First-principles data

When trigonal Ta₂CB in #164 is calculated with LDA, the computed bandgap energy is 0.00 eV.
We ran HSE06 on monoclinic Ca₂ZnIn₃ in #8 and found that its computed bandgap energy is 0.00 eV.